{"formula": "(2×1)-reconstructed Si(100) surface with one Si–OH and one Si–H per dimer, all Si–OH on the same side of the row", "case": "C atom (in a molecule with no bond to the surface; bonded to 2 O and C) of intact adsorbed CF3COOH, coverage 0.85 per nm²", "xc": "r²SCAN ΔSCF on r²SCAN+rVV10 geometries", "remark": "not checked against measurements; the surface is metastable, as it has a lower form; at best metastable, as a reacted form is lower; less sure, as electrons probably drifted into a level that the hole pulls down; a charge-transfer final state, so the main line may lie higher", "C 1s binding energy shift relative to C bonded to 2 O and C in gas-phase CF3COOH [eV]": -3.32, "core-hole screening contribution to the C 1s binding energy shift with respect to C bound to 2 O and another C in gaseous CF3COOH [eV]": -3.10}
{"formula": "amorphous-phase Ga2O3", "case": "Ga atom (bonded to 4 O; 3.35 Å from the defect) at an O vacancy holding one H (charge -1; as H on metal; the missing O was bonded to 3 Ga; nearest metals Ga at 1.6 Å, Ga at 1.9 Å, Ga at 2.1 Å, Ga at 3.2 Å and Ga at 3.4 Å)", "xc": "r2SCAN meta-GGA", "remark": "not checked against measurements; a learned potential made the glass; metals trap two of the electrons; without the cell's charged background, about 0.2 eV higher per unit of positive charge; with the core hole its sign may differ", "initial-state Ga 1s core-level binding energy shift relative to the Ga average in the defect-free film [eV]": 0.04, "Ga 1s binding energy shift in the initial-state approximation, relative to the same atom without the defect [eV]": -0.09}
{"formula": "bare Ta(110)", "case": "ordered monolayer of the phosphonic acid C10H6F17O3P (R-PO(OH)2 → RPO3* + H2, R = 1H,1H,2H,2H-perfluorodecyl), 3.72 molecules per nm², 2 per cell", "xc": "BEEF-vdW on rev-vdW-DF2 geometries", "remark": "not checked against measurements", "reaction energy per molecule relative to the uncoated surface and gas-phase molecules (negative = favorable) [eV]": -4.45, "Φ_bare [eV]": 5.01}
{"formula": "Langmuir–Hinshelwood step cyclo[CH(O)CHCH2CH2CHCH](a) + O(a) → cyclo[CH(O)CHCHCH2CHCH](a) + OH(a) over Rh(100)", "xc": "optB88-vdW//rev-vdW-DF2", "remark": "the same calculation in rev-vdW-DF2 missed its lab check", "E_act vs. separately adsorbed reactants [eV]": 1.39}